DFT (PBEsol) predicts that tetragonal NiAu$_4$Cd (space group P4/mmm) has a computed energy gap of 0.00 eV.